Calculated properties

[PBEsol] SrRh2GeSi [#107]: resistivity at 300 K of a square wire 8 nm wide = 24.2 μΩ cm
[r²SCAN+rVV10] La4GeBr5 [#12]: volume = 33.8 Å³/atom
[r2SCAN] Ti4MoSb [#123]: density = 6.58 g/cm³, cohesive energy = 4.70 eV/atom, states at Fermi level = 1.125 per eV per atom
[r2SCAN] NaZn4N3 [#164]: density = 5.60 g/cm³, cohesive energy = 2.73 eV/atom, states at Fermi level = 0.004 per eV per atom
[r²SCAN+rVV10] Pb3O2F2 [#71]: volume = 18.6 Å³/atom
[PET-OMAD] Hf3Si2 [#127]: rise of pressure for each kelvin at fixed volume and 300 K by a learned potential = 3.76 MPa/K
[r2SCAN] Ca3Pd4Ga4 [#217]: net moment = 0.00 μB/atom
[r2SCAN] LiCu2VO4 [#111]: energy of formation = -1.74 eV/atom
[r²SCAN+rVV10] Li4CuCl5 [#15]: mean electron mass = 0.63 m_e
[phonons alone in PBEsol, at 300 K] Y2CuAl3 [#156]: mean free path of electrons at 300 K = 7.0 nm
[r2SCAN] kesterite-type CZGS, temperature: 300: lattice thermal conductivity in its best direction at 300 K by the Boltzmann equation in r2SCAN = 8.58 W/(m K), mean lattice thermal conductivity with one isotope of each element at 300 K by the Boltzmann equation in r2SCAN = 8.64 W/(m K), share of the heat-carrying phonons' scattering that is by four-phonon collisions at 300 K by the Boltzmann equation in r2SCAN = 12 %, free path beyond which half of the heat is carried at 300 K by the Boltzmann equation in r2SCAN = 160.1 nm
[Boltzmann equation in PET-MAD, on a structure that the potential relaxed and DFT didn't] BaNiCo2O6 [#162], temperature: 300: share of the lattice thermal conductivity that is tunnelling between modes at 300 K by the Boltzmann equation in a learned potential = 2 %, share of the heat-carrying phonons' scattering that is by four-phonon collisions at 300 K by the Boltzmann equation in a learned potential = 5 %, free path beyond which half of the heat is carried at 300 K by the Boltzmann equation in a learned potential = 26.2 nm
[r²SCAN, static, by perturbation theory] Ag2HgTiS4 [#82]: powder-averaged static d = 85.47 pm/V, largest static d for like polarisations = 116.77 pm/V
[a learned potential, on a structure that the potential relaxed and DFT didn't] Na2H2SO5 [P21]: volume by a learned potential, on a structure that it relaxed and DFT didn't = 13.05 Å³ per atom, formation energy by a learned potential, on a structure that it relaxed and DFT didn't = -1.761 eV per atom, energy above rivals by a learned potential, on a structure that it relaxed and DFT didn't = 29 meV per atom
[r²SCAN+rVV10] K3BaSbTe [#59]: share of the positive part of the expansion at 300 K that modes with a negative Grüneisen parameter cancel, by r2SCAN = 0.0 %, adiabatic warming under pressure at 300 K by r2SCAN with dispersion forces = 25.1 K/GPa
[HSE06 with spin-orbit coupling] lead tellurite [#160]: Rashba coefficient of the conduction edge in HSE06 = 0.24 eV Å, share of the conduction edge's spins on one axis in HSE06 = 50 %, overall share of the conduction edge's spins on one axis in HSE06 = 50 %, valley splitting of the valence edge in HSE06 = 0.000 meV, excess of the least direct gap over the band gap with spin-orbit coupling in HSE06 = 0.00 eV